Formula	Space group	Case	Theory	Remark	Result
orthorhombic Ta$_4$W$_3$Ir	Pmmm, No. 47	$\mathrm{Zr_{Ta}}$ (next to 2 Ir and 6 W), 1 in 16	r²SCAN-L	-	density of states within about 0.4 eV of the Fermi energy 0.543 states/eV per atom
tetragonal MgTaPd$_6$	P4/mmm, No. 123	neutral $\mathrm{Vac_{Pd}}$ (next to 4 Mg and 8 Pd), 32-atom cell	HSE06	-	density of states within about 0.4 eV of the Fermi energy 0.219 states/eV per atom
Y2NiN2	I4/mmm	Mn substituting for Ni, 1 in 5	PBEsol	-	density of states within about 0.4 eV of the Fermi energy 0.368 states/eV per atom; spin polarization near the Fermi level -21.97 %; total spin magnetic moment of the cell 3.225 μ_B; max. atomic spin moment m$_s$ 2.788 μ_B
In2Se	P63/mmc	neutral In vacancy, 24-atom cell	rMS-RPBEl	-	density of states within about 0.4 eV of the Fermi energy 0.219 states/eV per atom
tetragonal La$_2$PdCu$_3$Ge$_4$	P-4m2, No. 115	-	HSE06	-	density of states within about 0.4 eV of the Fermi energy 0.335 states/eV per atom
Nb5S2	P-1	neutral S interstitial, 28-atom cell	WC	-	density of states within about 0.4 eV of the Fermi energy 0.699 states/eV per atom
cubic Mo$_4$GaS$_8$	-	$\mathrm{Se_{S}}$ (3-fold site), 3.12% Se	r²SCAN	doubtful: the cells may differ in a second way, such as a distortion that only some of them made, so their differences needn't come from the stated change	density of states within about 0.4 eV of the Fermi energy 0.338 states/eV per atom
orthorhombic molybdenum disilicide	Pnma, No. 62	-	vdW-DF2	-	density of states within about 0.4 eV of the Fermi energy 0.130 states/eV per atom
MgSc2Hf	P4/mmm	neutral Hf-on-Mg antisite, 48-atom cell	r²SCAN	-	density of states within about 0.4 eV of the Fermi energy 1.047 states/eV per atom
tetragonal Ta$_2$VSi$_2$	P4/mbm, No. 127	$\mathrm{Cr_{V}}$, 1 in 6	BEEF-vdW	doubtful	density of states within about 0.4 eV of the Fermi energy 0.626 states/eV per atom; spin polarization near the Fermi level 2.62 %; total spin magnetic moment of the cell 2.345 μ_B; max. atomic spin moment m$_s$ 1.831 μ_B
tetragonal Cd$_2$Sn$_2$S$_3$Te	P4mm, No. 99	-	r²SCAN	-	density of states within about 0.4 eV of the Fermi energy 0.122 states/eV per atom
rhombohedral PdNi$_3$Ga$_3$Al	R3, No. 146	neutral $\mathrm{Pd_{Al}}$, 32-atom cell	r²SCAN+rVV10	-	density of states within about 0.4 eV of the Fermi energy 0.432 states/eV per atom
MnFe2Si	Fm-3m	-	r²SCAN	-	density of states within about 0.4 eV of the Fermi energy 0.729 states/eV per atom; spin polarization near the Fermi level 93.48 %; max. atomic spin moment m$_s$ 2.840 μ_B
tetragonal MgZr$_2$In	P4/mmm, No. 123	$\mathrm{Zn_{In}}$, 1 in 8	r²SCAN+SOC	-	density of states within about 0.4 eV of the Fermi energy 0.783 states/eV per atom
orthorhombic Ti$_3$AlB$_4$	Pmmm, No. 47	neutral $\mathrm{B_{Al}}$, 32-atom cell	r²SCAN	-	density of states within about 0.4 eV of the Fermi energy 0.390 states/eV per atom
orthorhombic Hf$_3$Co$_4$Ge$_2$Si$_2$	Immm, No. 71	neutral $\mathrm{Ge_{Co}}$, 33-atom cell	r²SCAN	-	density of states within about 0.4 eV of the Fermi energy 0.466 states/eV per atom
monoclinic YLu$_3$Si$_4$	Cm, No. 8	-	BLYP	-	density of states within about 0.4 eV of the Fermi energy 0.509 states/eV per atom
monoclinic Au$_3$Ag$_8$	C2/m, No. 12	-	r²SCAN+SOC	-	density of states within about 0.4 eV of the Fermi energy 0.254 states/eV per atom
hexagonal Nb$_4$B$_2$SnAs	P-6m2, No. 187	-	LDA	-	density of states within about 0.4 eV of the Fermi energy 0.362 states/eV per atom
Zr5GeSb3	P63/mcm	-	optPBE-vdW	-	density of states within about 0.4 eV of the Fermi energy 0.493 states/eV per atom
orthorhombic Pb$_4$Si$_4$Ge$_5$C$_3$	Imm2, No. 44	-	r²SCAN	-	density of states within about 0.4 eV of the Fermi energy 0.282 states/eV per atom
tetragonal Hf$_4$TiCN$_4$	I4/m, No. 87	neutral $\mathrm{Ti_{Hf}}$, 30-atom cell	PBEsol	-	density of states within about 0.4 eV of the Fermi energy 0.333 states/eV per atom
trigonal diplatinum silicide	P31m, No. 157	$\mathrm{Co_{Pt}}$ (4-fold site), 1 in 18	HSE06	-	density of states within about 0.4 eV of the Fermi energy 0.221 states/eV per atom
rhombohedral CaAuAl$_4$Ge$_2$	R-3m, No. 166	-	HSE06	-	density of states within about 0.4 eV of the Fermi energy 0.154 states/eV per atom